{"formula": "YSbO4", "sg": "P21/c", "xc": "r2SCAN", "mean Bader charge (Y) [e]": 2.29, "mean Bader charge (Sb) [e]": 3.10, "mean Bader charge (O) [e]": -1.35}